Computed values

DFT-PBEsol predicts that rhombohedral Cd7S4Se3 (R3m) has a D_calc of 5.208 g/cm^3, a ⟨d_NN⟩ of 2.555 Å, an a of 4.202 Å, a c-axis lattice parameter of 72.08 Å and a mean distance between the cadmium site and the 4 closest atoms of 2.575 Å. DFT (r2SCAN) gives greenockite (cadmium(II) sulfide) a D_calc of 4.699 g/cm^3, a ⟨d_NN⟩ of 2.548 Å, an a of 4.171 Å, a c-axis lattice parameter of 6.778 Å and a mean distance between the sulfur site and the 4 closest atoms of 2.550 Å. In experiments on CdS (P63mc), the density is 4.82 g/cm³ (hexagonal, 298 K) and a = 4.13, c = 6.74 Å (wurtzite, 300 K). DFT-PBE predicts that InScAl2N4 (P3m1) has a D_calc of 4.333 g/cm^3, a ⟨d_NN⟩ of 1.973 Å, an a of 3.333 Å, a c-axis lattice parameter of 10.75 Å and a mean distance between the scandium site and the 4 closest atoms of 2.073 Å. DFT-PBE predicts that tetragonal TiCu2Al (P4/mmm) has a D_calc of 5.956 g/cm^3, a ⟨d_NN⟩ of 2.663 Å, an a of 4.005 Å, a c-axis lattice parameter of 3.510 Å and a mean distance between the copper site and the 8 closest atoms of 2.663 Å. DFT (r2SCAN) predicts that rhombohedral RbNbN2 (R-3m) has a D_calc of 5.860 g/cm^3, a ⟨d_NN⟩ of 2.324 Å, an a of 3.187 Å, a c-axis lattice parameter of 19.94 Å and a mean distance between the rubidium site and the 6 closest atoms of 2.910 Å. DFT (r2SCAN) gives monoclinic ScGaO3 (Cm) a D_calc of 4.809 g/cm^3, a ⟨d_NN⟩ of 1.940 Å, an a of 11.83 Å, a b lattice parameter of 3.094 Å, a c-axis lattice parameter of 6.409 Å and a conventional unit cell angle β of 106.7 degrees. DFT-PBE predicts that Lu2PN (P4/mmm) has a D_calc of 9.358 g/cm^3, a ⟨d_NN⟩ of 2.591 Å, an a of 3.664 Å, a c-axis lattice parameter of 5.220 Å and a mean distance between the lutetium site and the 6 closest atoms of 2.597 Å. DFT (r2SCAN) predicts that orthorhombic TiWSi4 (Amm2) has a D_calc of 6.832 g/cm^3, a ⟨d_NN⟩ of 2.546 Å, an a of 3.849 Å, a b lattice parameter of 3.372 Å, a c-axis lattice parameter of 12.88 Å and a mean distance between the tungsten site and the 10 closest atoms of 2.621 Å. DFT-PBE predicts that SrAl3Ga (Cccm) has a D_calc of 3.543 g/cm^3, a ⟨d_NN⟩ of 2.801 Å, an a of 6.332 Å, a b lattice parameter of 11.09 Å and a c-axis lattice parameter of 6.360 Å. DFT-PBEsol predicts that monoclinic CoAgTe4 (P2_1/c) has a D_calc of 8.101 g/cm^3, a ⟨d_NN⟩ of 2.577 Å, an a of 6.633 Å, a b lattice parameter of 6.466 Å, a c-axis lattice parameter of 6.475 Å and a conventional unit cell angle β of 91.53 degrees. DFT-PBEsol gives orthorhombic Ag2HOI (Pnma) a D_calc of 5.875 g/cm^3, a ⟨d_NN⟩ of 1.826 Å, a b lattice parameter of 5.789 Å, a c-axis lattice parameter of 6.579 Å and a mean distance between the silver site and the 2 closest atoms of 2.365 Å. DFT-PBE gives B20 cobalt monosilicide (P2_13) a D_calc of 6.665 g/cm^3, a ⟨d_NN⟩ of 2.315 Å, an a of 4.426 Å and a mean distance between the cobalt site and the 7 closest atoms of 2.372 Å. Experimentally, it has a density of 6.6 g/cm³ (cubic) and a = 4.443 Å (FeSi type (B20)). DFT-PBEsol gives BiSbS4 (P-6m2) a D_calc of 5.664 g/cm^3, a ⟨d_NN⟩ of 2.748 Å, an a of 3.743 Å, a c-axis lattice parameter of 11.09 Å and a mean distance between the sulfur site and the 6 closest atoms of 2.899 Å. DFT-PBEsol gives cubic zinc chromite (Fd-3m) (-2.4% biaxial strain in the (001) plane) (remark: not the ground state) a D_calc of 5.542 g/cm^3, a ⟨d_NN⟩ of 1.955 Å, a distance from zinc to the closest atom in its first coordination shell of 1.953 Å, a longest center-to-vertex distance in the Zn coordination polyhedron of 1.953 Å and a strain along the (001) plane normal of 2.663 %. In experiments on unstrained ZnCr2O4 (Fd-3m), the density is 5290 kg/m³. DFT-PBE predicts that hexagonal iron monoantimonide (P6_3/mmc) (spins alternating (10-10) planes) has a D_calc of 8.350 g/cm^3 and a ⟨d_NN⟩ of 2.582 Å. As measured, FeSb (hexagonal, P63/mmc) has a density of 8.05 g/cm³ (X-ray diffraction). DFT-PBEsol predicts that tetragonal cobalt disilicide (P4/mmm) has a D_calc of 5.174 g/cm^3, a ⟨d_NN⟩ of 2.335 Å, an a of 2.696 Å, a c-axis lattice parameter of 5.084 Å and a mean distance between the cobalt site and the 8 closest atoms of 2.352 Å. In the lab, CoSi2 (cubic, Fm-3m) shows a density of 4.9 g/cm³ (298 K). DFT-PBE predicts that monoclinic ordered ScTa0.5Nb0.5O4 (C2) has a D_calc of 6.019 g/cm^3, a ⟨d_NN⟩ of 1.946 Å, an a of 6.826 Å, a b lattice parameter of 10.73 Å, a c-axis lattice parameter of 4.972 Å and a conventional unit cell angle β of 131.9 degrees. DFT-PBEsol gives PbGe7 (P3m1) a D_calc of 5.963 g/cm^3, a ⟨d_NN⟩ of 2.492 Å, an a of 4.107 Å, a c-axis lattice parameter of 13.64 Å and a mean distance between the lead site and the 4 closest atoms of 2.660 Å. PBE+D3(BJ) gives W3VS7Se (P3m1) a D_calc of 7.183 g/cm^3, a ⟨d_NN⟩ of 2.402 Å, an a of 3.167 Å, a c-axis lattice parameter of 24.11 Å and a mean distance between the vanadium site and the 6 closest atoms of 2.348 Å. DFT-PBEsol predicts that monoclinic Ag2CuSn (Pm) has a D_calc of 9.829 g/cm^3, a ⟨d_NN⟩ of 2.798 Å, an a of 5.026 Å, a b lattice parameter of 4.588 Å, a c-axis lattice parameter of 5.833 Å and a conventional unit cell angle β of 90.28 degrees. PBE+D3(BJ) predicts that trigonal ordered In0.25Ga0.75Te (P3m1) has a D_calc of 5.565 g/cm^3, a ⟨d_NN⟩ of 2.629 Å, an a of 4.136 Å, a c-axis lattice parameter of 16.80 Å and a mean distance between the tellurium site and the 3 closest atoms of 2.728 Å. DFT (r2SCAN) predicts that orthorhombic Pb2SnTiO6 (Pmm2) has a D_calc of 8.480 g/cm^3, a ⟨d_NN⟩ of 2.055 Å, an a of 4.013 Å, a b lattice parameter of 7.968 Å, a c-axis lattice parameter of 4.146 Å and a mean distance between the lead site and the 12 closest atoms of 2.885 Å. DFT (r2SCAN) gives monoclinic W3Ti2Si4 (C2/m) a D_calc of 9.673 g/cm^3, a ⟨d_NN⟩ of 2.571 Å, an a of 12.30 Å, a b lattice parameter of 4.586 Å, a c-axis lattice parameter of 4.801 Å and a conventional unit cell angle β of 105.6 degrees. DFT-PBEsol gives rhombohedral Pb7Si3 (R3m) a D_calc of 7.687 g/cm^3, a ⟨d_NN⟩ of 2.754 Å, an a of 4.243 Å, a c-axis lattice parameter of 63.78 Å and a mean distance between the lead site and the 4 closest atoms of 2.959 Å.